| Formula | Symmetry | System | Method | Result |
|---|---|---|---|---|
| triclinic C₂₀H₁₀Br₈O₄ | P-1, No. 2 | - | rVV10 | lowest optical phonon at the zone centre (negative if imaginary) 17.15 cm⁻¹ |
| tetragonal AuCuLaGe₂ | I-4m2, No. 119 | - | PET-OMAD-S (machine-learned potential) | lowest optical phonon at the zone centre (negative if imaginary) -40.52 cm⁻¹ |
| tetragonal PdNiSi₂ | P4mm, No. 99 | - | GGA-PBEsol | lowest optical phonon at the zone centre (negative if imaginary) 153.2 cm⁻¹; reflectance at 589 nm 52.74 %; refractive index at 589 nm 3.689; extinction coefficient at 589 nm 3.039; refractive index at 193 nm 1.709; extinction coefficient at 193 nm 2.303 |
| rhombohedral Zn₂Hg₂BeSe₅ | R3m, No. 160 | - | PET-OMat-S (machine-learned potential) | lowest optical phonon at the zone centre (negative if imaginary) 16.91 cm⁻¹ |
| tetragonal Co₃Pt₂Fe₃ | P-4m2, No. 115 | - | EAM (force field) | lowest optical phonon at the zone centre (negative if imaginary) 92.05 cm⁻¹ |
| orthorhombic PdNi₃ | Imm2, No. 44 | - | MACE-MPA-0 (machine-learned potential) | lowest optical phonon at the zone centre (negative if imaginary) 104.3 cm⁻¹ |
| cubic Cu₅Sc | F-43m, No. 216 | - | r²SCAN | lowest optical phonon at the zone centre (negative if imaginary) 95.00 cm⁻¹ |
| trigonal Cd₂SnPb₃Se₆ | P-3m1, No. 164 | - | MACE-MPA-0 (machine-learned potential) | lowest optical phonon at the zone centre (negative if imaginary) 12.41 cm⁻¹ |
| rhombohedral AuCu₃InDy | R3m, No. 160 | - | MACE-MPA-0 (machine-learned potential) | lowest optical phonon at the zone centre (negative if imaginary) 64.07 cm⁻¹ |
| Nb4Cr | I4/m | - | PET-OMat-S (machine-learned potential) | lowest optical phonon at the zone centre (negative if imaginary) 131.7 cm⁻¹ |
| tetragonal YLaLi₂S₄ | I-4m2, No. 119 | - | GGA-PBEsol | lowest optical phonon at the zone centre (negative if imaginary) 82.36 cm⁻¹ |
| cubic Cu₂NbMg | Fm-3m, No. 225 | - | HISS | lowest optical phonon at the zone centre (negative if imaginary) 137.9 cm⁻¹ |
| tetragonal Al₂Pd₅Mg | I4/mmm, No. 139 | - | PET-OMat-S (machine-learned potential) | lowest optical phonon at the zone centre (negative if imaginary) 99.98 cm⁻¹ |
| orthorhombic PbAg₆Mg₅ | Immm, No. 71 | - | GGA-PBEsol | lowest optical phonon at the zone centre (negative if imaginary) 22.14 cm⁻¹ |
| tetragonal LaCaSe₂ | P4/mmm, No. 123 | - | HSE | lowest optical phonon at the zone centre (negative if imaginary) 80.71 cm⁻¹ |
| tetragonal Rh₂Cr | I4/mmm, No. 139 | - | GGA-PBEsol | lowest optical phonon at the zone centre (negative if imaginary) 135.0 cm⁻¹ |
| Na2HI | P4/mmm | - | GGA-PBEsol | lowest optical phonon at the zone centre (negative if imaginary) -188.0 cm⁻¹; mean electronic relative permittivity 3.387; onset of strong absorption (10 per μm) 3.397 eV; reflectance at 589 nm 11.68 %; refractive index at 589 nm 2.038; extinction coefficient at 589 nm 0.000 |
| rhombohedral Ti₂HgC | R-3m, No. 166 | - | PET-OMat-S (machine-learned potential) | lowest optical phonon at the zone centre (negative if imaginary) 81.86 cm⁻¹ |
| Ba4RuAu | C2/m | - | GGA-PBEsol | lowest optical phonon at the zone centre (negative if imaginary) -56.83 cm⁻¹ |
| monoclinic Zn₅HgSTe₃Se₂ | Pm, No. 6 | - | PET-OMat-S (machine-learned potential) | lowest optical phonon at the zone centre (negative if imaginary) 22.41 cm⁻¹ |
| tetragonal Al₃CuPt | I4mm, No. 107 | - | PET-OMat-S (machine-learned potential) | lowest optical phonon at the zone centre (negative if imaginary) 91.89 cm⁻¹ |
| rocksaline WMgN₂ | - | - | MACE-MPA-0 (machine-learned potential) | lowest optical phonon at the zone centre (negative if imaginary) 48.79 cm⁻¹ |
| C10H10Cl2CdN6O2 | P-1 | at 1 GPa | r²SCAN+D3(BJ) | lowest optical phonon at the zone centre (negative if imaginary) 28.02 cm⁻¹ |
| CH6F6N3As | R-3m | at 3 GPa | HSE06+D3(BJ) | lowest optical phonon at the zone centre (negative if imaginary) 70.38 cm⁻¹ |
| orthorhombic Ga₂BN₃ | Imm2, No. 44 | - | r²SCAN | lowest optical phonon at the zone centre (negative if imaginary) 191.4 cm⁻¹ |
| trigonal Al₃In₃P₅Sb | P3m1, No. 156 | - | MACE-MPA-0 (machine-learned potential) | lowest optical phonon at the zone centre (negative if imaginary) 31.90 cm⁻¹ |
| VHg | P21/m | - | MACE-MPA-0 (machine-learned potential) | lowest optical phonon at the zone centre (negative if imaginary) 30.23 cm⁻¹ |
| Zr3Pd2Ni2Bi2P2 | Pm | - | PET-OMat-S (machine-learned potential) | lowest optical phonon at the zone centre (negative if imaginary) 61.24 cm⁻¹ |
| tetragonal Ni₄Pt₄Mo | I4/mmm, No. 139 | - | PET-OMat-S (machine-learned potential) | lowest optical phonon at the zone centre (negative if imaginary) 65.55 cm⁻¹ |
| InLu5N6 | C2/m | - | GGA-PBEsol | lowest optical phonon at the zone centre (negative if imaginary) 94.58 cm⁻¹ |
| cubic magnesium silicide | - | under uniaxial strain of +2.4% in the [111] direction, other dimensions fixed | r²SCAN | lowest optical phonon at the zone centre (negative if imaginary) 254.6 cm⁻¹ |
| In2CrO6 | I-42m | - | MACE-MPA-0 (machine-learned potential) | lowest optical phonon at the zone centre (negative if imaginary) 70.37 cm⁻¹ |